Calculated properties

crystal	space group	case	theory	remark	result
a-Al2O3 with an OH site density of 7.2 sites/nm²	-	reaction O-H* + AlMe3 → O-AlMe2* + CH4 (AlMe3 = trimethylaluminium) at a full inhibitor layer of (dimethylamino)trimethylsilane (bound by SiMe3(NMe2) + H* → SiC3H9* + C2H7N; 2.7 per nm²), 10 Pa gas pressure, 1.11 nm² cell	transition-state theory on optB88-vdW//r²SCAN+rVV10	not checked against measurements; one patch of a glass that a learned potential made; the slab has a lower form; with estimated vibrations	base-10 logarithm of the per-site net rate in s⁻¹ at 150 °C, assuming no competing reactions 2.1; base-10 logarithm of the per-site net rate in s⁻¹ at 250 °C, assuming no competing reactions 1.3; base-10 logarithm of the per-site net rate in s⁻¹ at 350 °C, assuming no competing reactions 0.7
a-SiO2 with an OH site density of 4.1 sites/nm²	-	tetrakis(dimethylamido)zirconium adsorbed on a full inhibitor layer of (dimethylamino)trimethylsilane (bound by SiMe3(NMe2) + H* → SiC3H9* + C2H7N; 2.8 per nm²), 10 Pa gas pressure, 1.45 nm² cell	transition-state theory on HSE06-D3(BJ)//r²SCAN+rVV10	not checked against measurements; one patch of a glass that a learned potential made; the slab has a lower form; with estimated vibrations	log10(θ) at adsorption-desorption equilibrium for the intact molecule, 250 °C, reactions ignored -8.5
elementary step CH3NH* + * → CH3N* + H* on Rh(111)	-	-	rev-vdW-DF2	-	N-H bond length in the transition state (breaking bond) 1.40 Å; ν‡ (magnitude of the imaginary frequency, fixed slab) 1047 cm^-1; net QTAIM charge on the adsorbate in the transition state -0.28 e; ZPVE correction to the forward barrier height -0.17 eV
Ta	Im-3m	Rh on Ta's site at the 1/2⟨111⟩ edge dislocation, b = 1/2⟨111⟩, line direction ⟨112⟩, slip plane (110), defect spacing of 8.0 Å along the line	r²SCAN on PBEsol geometries	this method missed its lab check	Eb to the dislocation, positive if attractive 0.34 eV
gas-phase dissociation ZrCpF3⁺ → ZrCpF2⁺ + F	-	-	ωB97M-V//ωB97X-D3(BJ)	not checked against measurements	reaction energy for dissociation at 0 K 3.96 eV
loss of one H atom from adsorbed CH4 to the surface, forming CH3* and H*, on Al-terminated Al3Ti(110)	-	-	harmonic transition-state theory on RPBE//rev-vdW-DF2	-	log10 of the rate constant of the forward reaction in s⁻¹ at 200 °C -7.2; log10 of the rate constant of the forward reaction in s⁻¹ at 300 °C -4.1; log10 of the rate constant of the forward reaction in s⁻¹ at 400 °C -1.8; log10 of the backward rate constant in site⁻¹ s⁻¹ at 300 °C and unit coverages 3.3; log10 of the reactive sticking coefficient at 300 °C -17.1
As2Se3	C2/m	substitutional Ru on the As site, at the 4i position with 6 Se nearest neighbours at 2.68 Å on average	DD-RSH-CAM	may be too deep; this method missed its lab check on levels	ZPL (h⁺ capture at q = -1) 0.57 eV; relaxation energy for hole capture in charge state -1 0.12 eV; vertical emission energy for radiative hole capture by the -1 state 0.45 eV; full width at half maximum of the emission band at 300 K for hole capture at charge -1 0.19 eV
c-[C(CH)CCCHCH] adsorbed on NiSi2(111) with Si termination	-	-	rev-vdW-DF2	this method missed its lab check	reaction energy of formation from gaseous CH4 and gaseous H2 8.15 eV
monoclinic HfO2	-	substitutional Zr on the Hf site adjacent to an O-site vacancy, O site with 3 Hf ligands, mean bond length 2.08 Å, net spin moment 0 μB when the charge is +2 and 1 μB when it is +1	r²SCAN	such energies were too low in their lab check	vertical photoluminescence energy for electron capture at charge +2 0.68 eV; vertical absorption energy for exciting an electron from the defect at charge +1 to the conduction band 2.95 eV
monoclinic (P21/c) ZrO2 with Ce on 9.38% of the cation sites	-	stress-free, one quasi-random Zr29Ce3O64 cell	HSE	not checked against measurements	average ion-clamped dielectric constant ε∞ 4.59
amorphous InGaZnO4 (cooled at 3 K/ps)	-	O atom (bonded to 2 In and 2 Zn; 3.95 Å from the defect) at interstitial H (charge -1; as a hydroxyl; nearest metals Ga at 2.4 Å, In at 2.5 Å, In at 2.8 Å, In at 3.2 Å and Zn at 3.3 Å)	HSE06 on r²SCAN geometries	such values missed their lab check; a learned potential made the glass; it may ionize in a larger cell; metals trap two of the electrons, and in HSE06 such forms are almost never as stable as charge +1; includes a lasting rearrangement of the glass	C_Q (e²qQ/h) of ¹⁷O 1.27 MHz
YSn2 intermetallic	Cmcm	crystal structure from r2SCAN, cell edges c, a, b in order of increasing length	HSE06 + Boltzmann transport with a constant mean free path	not checked against measurements	orbital contribution to the transverse MR ratio (3-axis avg., B·λ = 100 T·nm) 2.0 %; orbital contribution to the transverse MR ratio (3-axis avg., B·λ = 1000 T·nm) 44 %; longitudinal orbital magnetoresistance Δρ/ρ at Bℓ = 100 T nm, averaged over three axes 1.1 %; longitudinal orbital magnetoresistance Δρ/ρ at Bℓ = 1000 T nm, averaged over three axes 21 %